{"formula": "Bi3SbSe3Te3", "sg": "Cm", "case": "biaxially strained by +2% in the (001) plane", "xc": "r2SCAN", "energy relative to the unstrained cell [meV/atom]": 3.200, "mean in-plane stress, positive in tension [GPa]": 0.785}
{"formula": "Pt5TlAs", "sg": "P4/mmm", "xc": "MACE-MPA-0 (machine-learned potential)", "volume [Å³/atom]": 17.1}
{"formula": "Ag2CuIn", "sg": "P-6m2", "case": "P = 4 GPa", "xc": "PBEsol", "remark": "doubtful", "density of states within about 0.2 eV of the Fermi level [states/eV per atom]": 0.226}
{"formula": "InGa3Al2As6", "sg": "P3m1", "case": "biaxially strained by -1% in the (11-20) plane", "xc": "PET-OMAD-S (machine-learned potential)", "energy relative to the unstrained cell [meV/atom]": 1.873, "mean in-plane stress, positive in tension [GPa]": -1.262}
{"formula": "TlCl", "sg": "Cmcm", "experiment": "TlCl (Pm-3m): electron mass = 0.56 m_e (polaron mass, cyclotron resonance)", "xc": "PBE", "remark": "doubtful", "electron effective mass [m_e]": 0.29}
{"formula": "Bi3Fe2CoO9", "sg": "C2/m", "xc": "PBE+U", "lattice constant a [Å]": 17.69, "lattice constant b [Å]": 7.945, "lattice constant c [Å]": 5.624, "β of the conventional cell [°]": 107.5}
{"formula": "MgCoO2", "sg": "Ama2", "xc": "rigid-ion Morse (force field)", "remark": "without LO-TO splitting", "highest zone-center phonon [cm-1]": 671}
{"formula": "NaGe5", "sg": "P-421m", "case": "+1% [110] uniaxial strain", "xc": "r2SCAN", "volume [Å³/atom]": 20.8}
{"formula": "HfV4N5", "sg": "I4/m", "xc": "LAK", "volume [Å³/atom]": 9.7}
{"formula": "Ba2ScNbO6", "sg": "Pmm2", "xc": "PBEsol", "calculated band gap [eV]": 1.12}
{"formula": "Ca2HfMnBi4", "sg": "P-4m2", "case": "+1.5% biaxial strain parallel to (001), zero out-of-plane strain", "xc": "PBEsol", "density of states within about 0.2 eV of the Fermi level [states/eV per atom]": 0.526, "spin polarisation near the Fermi level [%]": -55.83, "largest spin moment on one atom [μB]": 3.451, "energy relative to the unstrained cell [meV/atom]": 4.156, "mean in-plane stress, positive in tension [GPa]": 1.662}
{"formula": "La2CoFeO6", "sg": "P4/mmm", "xc": "SevenNet-l3i5 (machine-learned potential)", "remark": "without LO-TO splitting", "highest zone-center phonon [cm-1]": 610}
{"formula": "PtNi3TiSi", "sg": "P3m1", "xc": "PBEsol", "density [g/cm³]": 9.995, "mean distance to the nearest neighbour [Å]": 2.393, "lattice constant a [Å]": 4.107, "lattice constant c [Å]": 10.17, "mean distance from the Ti site to its first shell of neighbours [Å]": 2.541}
{"formula": "GaAl3B2As6", "sg": "Cm", "case": "biaxially strained by -0.5% in the (001) plane", "xc": "revPBE", "electron effective mass [m_e]": 0.22}
{"formula": "Pd2SnGe", "sg": "Pmn21", "case": "ε = -3% along [100], all other strain components zero", "xc": "PET-OMat-S (machine-learned potential)", "energy relative to the unstrained cell [meV/atom]": 6.606, "uniaxial stress, positive in tension [GPa]": -4.015}
{"formula": "TaNb3N4", "sg": "Pmmm", "xc": "PBEsol", "lattice constant a [Å]": 3.096, "lattice constant b [Å]": 4.380, "lattice constant c [Å]": 6.193, "density [g/cm³]": 10.20, "mean distance to the nearest neighbour [Å]": 2.176}
{"formula": "CoAl2B6", "sg": "R-3m", "xc": "PBE", "formation energy [eV/atom]": -0.03}
{"formula": "VPt2Si3", "sg": "Pmc21", "xc": "PET-OMAD-S (machine-learned potential)", "shear modulus (Hill average) [GPa]": 92.35, "Young's modulus (Hill average) [GPa]": 237.6, "Poisson's ratio (Hill average)": 0.286, "longitudinal speed of sound in a polycrystal [km/s]": 5.466, "transverse speed of sound in a polycrystal [km/s]": 2.991, "elastic Debye temperature [K]": 411.1}
{"formula": "Mg4Zn3O7", "sg": "R-3m", "xc": "SevenNet-0 (machine-learned potential)", "bulk modulus [GPa]": 152}
{"formula": "SrTiO3", "sg": "R3m", "case": "on the lattice of BaTiO3", "experiment": "unstrained SrTiO3 (cubic perovskite): smallest direct gap = 3.75 eV (298 K, Gamma-Gamma)", "xc": "r2SCAN", "calculated smallest direct gap [eV]": 3.769}
{"formula": "Lu2GaAlO6", "sg": "R3", "xc": "SevenNet-l3i5 (machine-learned potential)", "elastic constant C44 [GPa]": 75.41, "Poisson's ratio (Hill average)": 0.326, "longitudinal speed of sound in a polycrystal [km/s]": 5.846, "transverse speed of sound in a polycrystal [km/s]": 2.969, "elastic Debye temperature [K]": 440.3}
{"formula": "Li2PbWO6", "sg": "P4/m", "case": "fixed Li2GeWO6 cell", "xc": "PBEsol", "electron effective mass [m_e]": 0.30}
{"formula": "FeCoGeSi", "sg": "P21", "case": "biaxially strained by +1.5% in the (001) plane", "xc": "PBEsol", "magnetic moment [μB/atom]": 0.26}
{"formula": "MgCdGeSiO6", "sg": "R3", "case": "-1.5% biaxial strain in the (0001) plane", "xc": "r2SCAN", "volume [Å³/atom]": 9.9}